{"formula": "thermal atomic layer deposition of TiSi₂ on the Si-terminated C49-TiSi₂(021) surface, indexed with a < c < b, from TiF₄, followed by SiHCl₃ and then H₂", "case": "doses: 10 Pa for 2 s then 100 Pa for 10 s then 100 Pa for 10 s, with 5 s purges", "xc": "a mean-field microkinetic model on rev-vdW-DF2 (worse than guessing on published processes)", "remark": "this model missed its lab check; some by-products' volatility is assumed; etching; that may be false, as this functional puts deposition too far uphill; the amount may depend on the film's assumed reach", "net growth per cycle (GPC) of Si at 400 °C [atoms/nm²]": -2.3, "net growth per cycle (GPC) of Ti at 400 °C [atoms/nm²]": -1.1}
{"formula": "B3-type AlN with cation-site occupancies of 12.5% Zn and 4.17% W", "case": "stress-free, Al₄₀Zn₆W₂N₄₈ SQS supercell, one configuration", "xc": "HSE06 on r2SCAN+rVV10 geometries", "remark": "this method missed its lab check", "calculated bandgap (counting any defect levels) [eV]": 1.87}
{"formula": "beta-silicon nitride", "sg": "P6₃/m", "case": "nearest-neighbor C_Si–Mg_Si pair, most stable geometry for each charge state", "xc": "DD-r2SCAN", "remark": "not checked against measurements", "minimum principal component of the elastic dipole tensor for q = 0 (positive = expansive) [eV]": -11.5, "middle principal value of the elastic dipole tensor Pij at q = 0 (positive = expands the crystal) [eV]": -1.6, "elastic dipole tensor, max. principal value (q = 0, > 0 for expansion) [eV]": 21.3}
{"formula": "[PtCl(OH)₂(H₂O)]⁻(aq)", "case": "four-coordinate square planar, total spin 0", "xc": "B3LYP-D4/C-PCM with no outer waters", "maximum harmonic frequency ω_max [cm⁻¹]": 3786}